reaction of Rh(acac)3* with O* on Rh(100) to give Rh(CH3C(O)CHC(CH2)O)(acac)2* and OH*, acac: acetylacetonate / harmonic transition-state theory on r²SCAN+rVV10//rev-vdW-DF2 (remark: the same calculation in rev-vdW-DF2 missed its lab check on barriers) / log10 of the forward rate constant in s⁻¹ at 200 °C, per site at unit coverages: 3.5 / log10 of the forward rate constant in s⁻¹ at 300 °C, per site at unit coverages: 5.1 / log10 of the forward rate constant in s⁻¹ at 400 °C, per site at unit coverages: 6.2 / log10 of the reverse rate constant in s⁻¹ at 300 °C, per site at unit coverages: -13.8
dissociation of adsorbed CH3C(CH)N into adsorbed CH2C(CH)N and H on the Co/Si-terminated CoSi2(110) surface / harmonic transition-state theory on RPBE//rev-vdW-DF2 / log10 of the forward rate coefficient in s⁻¹ at 200 °C: 2.3 / log10 of the forward rate coefficient in s⁻¹ at 300 °C: 4.1 / log10 of the forward rate coefficient in s⁻¹ at 400 °C: 5.3 / log10 of the reverse rate constant in s⁻¹ at 300 °C, per site at unit coverages: 6.4